Ga3CuLa (I4mm, #107) / r2SCAN meta-GGA / lowest principal value of ρe-ph at room temperature from the r2SCAN functional: 17.28 μΩ cm / resistivity anisotropy ρ_max/ρ_min (r2SCAN): 1.64 / phonon-limited electrical resistivity at 77 K from the Ziman formula: 3.62 μΩ cm / r2SCAN phonon-limited TCR at room temperature: 0.352 % per K / Drude relaxation time at room temperature (r2SCAN): 11.0 fs / r2SCAN plasma frequency: 4.73 eV
Ag2CdGeS4 (Pmn21) / HSE06 hybrid DFT / calculated minimum direct energy gap: 1.79 eV [expt.: Ag2CdGeS4 (orthorhombic, Pna2_1, Pna21): band gap 2.32 eV]
Ti2O7C2 (C2/m, #12), gap: HSE06, wavelength: 589, thickness: 500 / r2SCAN+rVV10 with independent particles and HSE06's gap, at 589 nm / real part of the refractive index at 589 nm (provided the direct gap exceeds the photon energy): 2.07 / optical birefringence at λ = 589 nm (provided ħω is below the direct bandgap): 0.261
Pb3Ba4 (I-43d, #220) / r2SCAN+rVV10 / ρ: 6.58 g/cm^3 / energy relative to the most stable decomposition products: 173 meV/atom / crystal binding energy relative to isolated atoms: 3.20 eV atom⁻¹ / DOS at EF: 1.16 per eV per atom
LiPd2CuH (P4/mmm) / DFT (PBEsol) / ρel-ph (T = 300 K, lowest-resistivity direction): 5.88 μΩ cm / ratio of the largest to the smallest principal resistivity: 1.70 / phonon-limited electrical resistivity at 77 K from the Ziman formula: 0.79 μΩ cm / relative temperature coefficient of the electron-phonon resistivity, d(ln ρ)/dT, at room temperature: 0.50 % per K / Drude scattering time τ at room temperature: 19.3 fs / plasma frequency (PBEsol): 5.60 eV
BaRhPdPt3 (P-6m2) / r2SCAN meta-GGA / ρ: 13.61 g/cm^3 / energy relative to the most stable decomposition products: 65 meV/atom / crystal binding energy relative to isolated atoms: 5.22 eV atom⁻¹ / DOS at EF: 0.79 per eV per atom
V2Ce2C3 (C2/m, #12) / r2SCAN meta-GGA / net spin moment: 0.00 Bohr magnetons per atom
SrB2S4 (I422, #97), temperature: 300 / r2SCAN+rVV10 / r2SCAN Boltzmann-transport lattice thermal conductivity κl along the best-conducting direction at room temperature: 23.24 W/m·K / vdW-corrected r2SCAN phonon thermal conductivity κph in the direction of poorest heat conduction at room temperature: 4.20 W/m·K / maximum-to-minimum directional phonon thermal conductivity ratio at room temperature from vdW-corrected r²SCAN: 5.5 / isotropic average of the lattice thermal conductivity tensor at room temperature without isotopic disorder (phonon Boltzmann equation, r2SCAN meta-GGA): 10.93 W/m·K / mean relative phonon linewidth at room temperature (dispersion-corrected r2SCAN): 1.2 % / relative coherence contribution to the lattice thermal conductivity at room temperature (BTE, r2SCAN): 2 %